Within HISS, tetragonal CaOsCoC2 [#119] is found to have a density of states within about 0.2 eV of the Fermi level of 0.230 states/eV per atom.
Ca2LaPt2PdSn3 [Amm2] was studied in HSE06, where its density of states within about 0.2 eV of the Fermi level equals 0.388 states/eV per atom.
Within HSE06, tetragonal Ti4W5 [#139] is found to have a density of states within about 0.2 eV of the Fermi level of 0.867 states/eV per atom.
Within r2SCAN+SOC, MgHfCo2 [Fm-3m] is found to have a density of states within about 0.2 eV of the Fermi level of 0.207 states/eV per atom.
orthorhombic Zr2C3 [#63] (keeping the Zr2B3 lattice) was studied in vdW-DF3-opt1, where its density of states within about 0.2 eV of the Fermi level equals 0.284 states/eV per atom.
Within HSE06, trigonal Rh5Co [#164] is found to have a density of states within about 0.2 eV of the Fermi level of 0.734 states/eV per atom, a spin polarisation near the Fermi level of -12.81 % and a largest spin moment on one atom of 2.328 μB.
Within r2SCAN, CaAuSb [P63mc] (+0.8% biaxial strain in the (10-10) plane) (remark: doubtful: the k-mesh, or the interpolation on it, may be too coarse) is found to have a density of states within about 0.2 eV of the Fermi level of 0.052 states/eV per atom.
Within LDA, BaSbTe2F [P4/mmm] is found to have a density of states within about 0.2 eV of the Fermi level of 0.047 states/eV per atom.
hexagonal LuTe [#187] (keeping the HfTe lattice) was studied in PBEsol, where its density of states within about 0.2 eV of the Fermi level equals 0.890 states/eV per atom and its mean Fermi velocity equals 4.033 10⁵ m/s.
orthorhombic Ce2N2Cl5 [#65] was studied in TPSS, where its density of states within about 0.2 eV of the Fermi level equals 1.204 states/eV per atom.
Cr6InSi [Pm-3] (-1% biaxial strain in the (001) plane) was studied in PBEsol, where its density of states within about 0.2 eV of the Fermi level equals 0.616 states/eV per atom, its energy relative to the unstrained cell equals 3.638 meV/atom and its mean in-plane stress, positive in tension equals -4.691 GPa.
Within BEEF-vdW, NbSnPtS6 [R3] is found to have a density of states within about 0.2 eV of the Fermi level of 0.421 states/eV per atom.
Within r2SCAN, tetragonal SrAl6 [#123] is found to have a density of states within about 0.2 eV of the Fermi level of 0.305 states/eV per atom.
IrSn2 [Fm-3m] (+0.8% biaxial strain in the (001) plane) was studied in BLYP, where its density of states within about 0.2 eV of the Fermi level equals 0.491 states/eV per atom, its mean Fermi velocity equals 6.753 10⁵ m/s, its energy relative to the unstrained cell equals 1.315 meV/atom and its mean in-plane stress, positive in tension equals 1.108 GPa.
B19 TiPd [Pmma] (+0.5% uniaxial strain along [001]) was studied in HSE06, where its density of states within about 0.2 eV of the Fermi level equals 0.773 states/eV per atom, its mean Fermi velocity equals 3.887 10⁵ m/s, its energy relative to the unstrained cell equals 0.186 meV/atom and its uniaxial stress, positive in tension equals 0.934 GPa.
Within SOGGA, monoclinic Cu2InGa4 [#12] ((100) plane strained biaxially by +3%, remaining dimensions unchanged) is found to have a density of states within about 0.2 eV of the Fermi level of 0.368 states/eV per atom and a mean in-plane stress, positive in tension of 4.230 GPa.